Computed values

ωB97M-V//r2SCAN+rVV10 predicts that GeCl$_{4}$ on clean monoclinic HfO$_{2}$($\bar{1}$11) (coverage 0.76 per nm², reacted: split into GeCl3 (on Hf and O) and Cl (on Hf), 1 Ge-Cl bond opened) (remark: not checked against measurements; other products may be lower) has a reactive adsorption energy from the gas (negative if exothermic) of -2.70 eV.